Simulation summary

hexagonal La2O3, Ti_La defect, net spin 0 μB at charge -1 and 1 μB at charge -2 by DD-r2SCAN (remark: the spin is unsure; a lower electronic state was found; such barriers missed their lab check, and real ones can be far lower) → classical electron capture barrier at charge -1 from the configuration coordinate diagram 0.02 eV, Marcus barrier for electron capture in charge state -1 0.02 eV
monoclinic HfO2, nearest-neighbor Ta_Hf–Sn_Hf pair, net spin 0 μB at charge -1 and 1 μB at charge -2, in a metastable form at charge -1 by HISS (remark: such barriers missed their lab check, and real ones can be far lower) → classical electron capture barrier at charge -1 from the configuration coordinate diagram 0.01 eV, Marcus barrier for electron capture in charge state -1 0.01 eV
cubic Y2O3 (Ia-3, no. 206), Hf_Y defect, on the Y site with 6 O neighbours at a mean 2.28 Å, net spin 0 μB at charge +1 and 1 μB at charge 0, in a metastable form at charge +1 by r2SCAN (remark: from an extrapolated curve; such barriers missed their lab check, and real ones can be far lower) → classical electron capture barrier at charge +1 from the configuration coordinate diagram 0.17 eV, Marcus barrier for electron capture in charge state +1 0.17 eV
4H-SiC (P63mc, no. 186), nearest-neighbor Cl_C–As_Si pair, on the hexagonal site of C and the hexagonal site of Si, net spin 0 μB at charge +2 and 1 μB at charge +1, in a metastable form at charge +2 by HSE06 (remark: depends on the cell's size; from an extrapolated curve; such barriers missed their lab check, and real ones can be far lower) → height of the crossing point above the initial-state minimum in the configuration coordinate diagram, hole capture at q = +1 1.28 eV
beta-Si3N4, nearest-neighbor Si_N–Mg_Si pair, on the N site with 3 Si neighbours at a mean 1.74 Å, net spin 1 μB at charge +2 and 0 μB at charge +1, in a metastable form at charge +1 by HISS (remark: it has rearranged away from the named sites; a lower electronic state was found; such barriers missed their lab check, and real ones can be far lower) → height of the crossing point above the initial-state minimum in the configuration coordinate diagram, hole capture at q = +1 2.19 eV, non-radiative hole-capture barrier by Marcus theory, starting from charge state +1 1.93 eV
anatase TiO2, Y_Ti defect, net spin 1 μB at charge 0 and 0 μB at charge -1 by DD-r2SCAN (remark: the same atoms are lower as another defect; such barriers missed their lab check, and real ones can be far lower) → classical electron capture barrier at charge 0 from the configuration coordinate diagram 0.30 eV
Si-I, nearest-neighbor Pt_Si–As_Si pair, net spin 0 μB at charge +1 and 1 μB at charge 0 by HSE06 (remark: from an extrapolated curve; such barriers missed their lab check, and real ones can be far lower) → classical electron capture barrier at charge +1 from the configuration coordinate diagram 0.39 eV, height of the crossing point above the initial-state minimum in the configuration coordinate diagram, hole capture at q = 0 0.45 eV
HfZrO4 (Pc, no. 7), nearest-neighbor H_i–F_O pair, on the O site with 1 Hf + 2 Zr neighbours at a mean 2.11 Å, net spin 1 μB at charge +1 and 0 μB at charge 0, in a metastable form at charge +1 by DD-r2SCAN (remark: one charge is never the lowest (negative U); the host also self-traps holes; such barriers missed their lab check, and real ones can be far lower) → height of the crossing point above the initial-state minimum in the configuration coordinate diagram, hole capture at q = 0 0.13 eV, non-radiative hole-capture barrier by Marcus theory, starting from charge state 0 0.03 eV
wurtzite ZnO, Te_O defect, net spin 0 μB at charge +4 and 1 μB at charge +3, in a metastable form at charge +3 by DD-r2SCAN (remark: the same atoms are lower as another defect; a lower electronic state was found; one charge is never the lowest (negative U); an unsure charge correction; one vibration describes it poorly; from an extrapolated curve; such barriers missed their lab check, and real ones can be far lower) → classical electron capture barrier at charge +4 from the configuration coordinate diagram 0.93 eV
alpha-GaN, nearest-neighbor Va_Ga–Ca_Ga pair, net spin 0 μB at charge 0 and 1 μB at charge -1 by DD-r2SCAN (remark: a lower electronic state was found; such barriers missed their lab check, and real ones can be far lower) → classical electron capture barrier at charge 0 from the configuration coordinate diagram 0.19 eV, Marcus barrier for electron capture in charge state 0 0.17 eV, non-radiative hole-capture barrier by Marcus theory, starting from charge state -1 0.18 eV
theta-Al2O3, Va_Al defect, on the Al site with 4 O neighbours at a mean 1.77 Å, net spin 1 μB at charge -2 and 0 μB at charge -3 by HISS (remark: an unsure charge correction; from an extrapolated curve; such barriers missed their lab check, and real ones can be far lower) → height of the crossing point above the initial-state minimum in the configuration coordinate diagram, hole capture at q = -3 0.39 eV
α-CaF2, La_Ca defect, net spin 0 μB at charge -1 and 1 μB at charge -2 by HISS (remark: a lower electronic state was found; such barriers missed their lab check, and real ones can be far lower) → classical electron capture barrier at charge -1 from the configuration coordinate diagram 0.18 eV, Marcus barrier for electron capture in charge state -1 0.18 eV
zinc blende GaAs, Na_Ga defect, net spin 1 μB at charge -1 and 0 μB at charge -2 by HSE06 (remark: from an extrapolated curve; such barriers missed their lab check, and real ones can be far lower) → height of the crossing point above the initial-state minimum in the configuration coordinate diagram, hole capture at q = -2 0.10 eV, non-radiative hole-capture barrier by Marcus theory, starting from charge state -2 0.07 eV
monoclinic ZrO2, Ag_Zr defect, net spin 0 μB at charge -1 and 1 μB at charge -2 by r2SCAN (remark: the host also self-traps holes; such barriers missed their lab check, and real ones can be far lower) → height of the crossing point above the initial-state minimum in the configuration coordinate diagram, hole capture at q = -2 0.12 eV, non-radiative hole-capture barrier by Marcus theory, starting from charge state -2 0.07 eV
zinc blende CdTe, Os_Cd defect, net spin 2 μB at charge 0 and 3 μB at charge -1 by r2SCAN (remark: the spin is unsure; from an extrapolated curve; such barriers missed their lab check, and real ones can be far lower) → height of the crossing point above the initial-state minimum in the configuration coordinate diagram, hole capture at q = -1 1.33 eV
wurtzite AlN, P_Al defect, net spin 1 μB at charge +1 and 0 μB at charge 0, in a metastable form at charge 0 by DD-r2SCAN (remark: one charge is never the lowest (negative U); one vibration describes it poorly; such barriers missed their lab check, and real ones can be far lower) → classical electron capture barrier at charge +1 from the configuration coordinate diagram 0.02 eV, Marcus barrier for electron capture in charge state +1 0.01 eV, non-radiative hole-capture barrier by Marcus theory, starting from charge state 0 0.36 eV
beta-Ga2O3 (C2/m), Bi on Ga's site, on the Ga site with 6 O neighbours at a mean 2.00 Å, net spin 0 μB at charge +2 and 1 μB at charge +1 by r2SCAN (remark: from an extrapolated curve; such barriers missed their lab check, and real ones can be far lower) → classical electron capture barrier at charge +2 from the configuration coordinate diagram 0.16 eV
zinc blende InP (F-43m, no. 216), Cu_In defect, net spin 1 μB at charge -1 and 0 μB at charge -2 by r2SCAN (remark: such barriers missed their lab check, and real ones can be far lower) → classical electron capture barrier at charge -1 from the configuration coordinate diagram 0.34 eV, Marcus barrier for electron capture in charge state -1 0.42 eV, non-radiative hole-capture barrier by Marcus theory, starting from charge state -2 0.56 eV
quartz (SiO2) (P3221, no. 154), nearest-neighbor Na_i–Hf_Si pair, net spin 1 μB at charge 0 and 0 μB at charge -1 by HSE06 (remark: one charge is never the lowest (negative U); a lower electronic state was found; one vibration describes it poorly; such barriers missed their lab check, and real ones can be far lower) → classical electron capture barrier at charge 0 from the configuration coordinate diagram 0.55 eV, Marcus barrier for electron capture in charge state 0 0.07 eV, non-radiative hole-capture barrier by Marcus theory, starting from charge state -1 0.73 eV
cassiterite (SnO2), Cr_Sn defect, net spin 2 μB at charge 0 and 3 μB at charge -1 by HSE06 (remark: such barriers missed their lab check, and real ones can be far lower) → classical electron capture barrier at charge 0 from the configuration coordinate diagram 0.03 eV, Marcus barrier for electron capture in charge state 0 0.04 eV, height of the crossing point above the initial-state minimum in the configuration coordinate diagram, hole capture at q = -1 0.21 eV, non-radiative hole-capture barrier by Marcus theory, starting from charge state -1 0.19 eV
InGaZnO4 (P2/m), Sn on Ga's site next to a vacancy of In, with its cations ordered, on the In site with 6 O neighbours at a mean 2.19 Å, net spin 1 μB at charge -1 and 0 μB at charge -2 by HISS (remark: the same atoms are lower as another defect; from an extrapolated curve; such barriers missed their lab check, and real ones can be far lower) → height of the crossing point above the initial-state minimum in the configuration coordinate diagram, hole capture at q = -2 0.07 eV
rutile GeO2, Va_Ge defect, net spin 2 μB at charge -2 and 1 μB at charge -3 by r2SCAN (remark: the carrier changes its orbital on the way; such barriers missed their lab check, and real ones can be far lower) → classical electron capture barrier at charge -2 from the configuration coordinate diagram 0.51 eV, Marcus barrier for electron capture in charge state -2 0.42 eV, non-radiative hole-capture barrier by Marcus theory, starting from charge state -3 0.03 eV
bixbyite In2O3 (Ia-3, no. 206), nearest-neighbor Va_In–Zn_In pair, on the In site with 6 O neighbours at a mean 2.18 Å and the In site with 6 O neighbours at a mean 2.19 Å, net spin 0 μB at charge -2 and 1 μB at charge -3, in a metastable form at charge -2 by r2SCAN (remark: one charge is never the lowest (negative U); a lower electronic state was found; the pair isn't bound at some charges; one vibration describes it poorly; such barriers missed their lab check, and real ones can be far lower) → classical electron capture barrier at charge -2 from the configuration coordinate diagram 1.00 eV
tetragonal SrTiO3 (I4/mcm, no. 140), Re_Ti defect, net spin 0 μB at charge +3 and 1 μB at charge +2 by HSE06 (remark: the carrier changes its orbital on the way; depends on the cell's size; may include a distortion of the host itself; from an extrapolated curve; such barriers missed their lab check, and real ones can be far lower) → classical electron capture barrier at charge +3 from the configuration coordinate diagram 0.03 eV
C (Fd-3m), Si on C's site next to a vacancy of C, net spin 1 μB at charge +1 and 2 μB at charge 0 by HSE06 (remark: from an extrapolated curve; such barriers missed their lab check, and real ones can be far lower) → height of the crossing point above the initial-state minimum in the configuration coordinate diagram, hole capture at q = 0 0.00 eV
zinc blende SiGe, nearest-neighbor Va_Si–B_Ge pair, an ordered alloy, net spin 0 μB at charge +1 and 1 μB at charge 0 by r2SCAN (remark: one charge would lose its carrier to a band; depends on the cell's size; such barriers missed their lab check, and real ones can be far lower) → height of the crossing point above the initial-state minimum in the configuration coordinate diagram, hole capture at q = 0 0.03 eV
3C-GaP, Os_Ga defect, net spin 1 μB at charge 0 and 2 μB at charge -1 by HSE06 (remark: the spin is unsure; from an extrapolated curve; such barriers missed their lab check, and real ones can be far lower) → classical electron capture barrier at charge 0 from the configuration coordinate diagram 0.49 eV
MgO (Fm-3m, no. 225), Sn_Mg defect, net spin 1 μB at charge +1 and 0 μB at charge 0 by HISS (remark: one charge is never the lowest (negative U); from an extrapolated curve; such barriers missed their lab check, and real ones can be far lower) → classical electron capture barrier at charge +1 from the configuration coordinate diagram 0.26 eV
hafnon (HfSiO4), Mn_Hf defect, net spin 3 μB at charge 0 and 4 μB at charge -1 by HSE06 (remark: from an extrapolated curve; such barriers missed their lab check, and real ones can be far lower) → height of the crossing point above the initial-state minimum in the configuration coordinate diagram, hole capture at q = -1 0.00 eV
zinc blende BN, B_N defect, net spin 2 μB at charge 0 and 1 μB at charge -1 by HSE06 (remark: the spin is unsure; from an extrapolated curve; such barriers missed their lab check, and real ones can be far lower) → classical electron capture barrier at charge 0 from the configuration coordinate diagram 1.77 eV, height of the crossing point above the initial-state minimum in the configuration coordinate diagram, hole capture at q = -1 1.27 eV